{"compound": "baddeleyite-type hafnium dioxide", "system": "Zr_{Hf}–Hᵢ center, charge 0, spin 1/2, about C1 symmetry, nucleus: O with 3 Hf at 2.13 to 2.26 Å and 1 Zr at 2.17 Å, 2.17 Å from the atom with the most spin", "method": "PBEsol on HSE06 geometries", "remark": "this charge is never the stable one", "isotropic ¹⁷O hyperfine coupling a [MHz]": 1.51, "axial ¹⁷O hyperfine coupling b (A∥ = a + 2b) [MHz]": -6.22, "net spin on the atom (in its Voronoi cell) [electrons]": 0.073}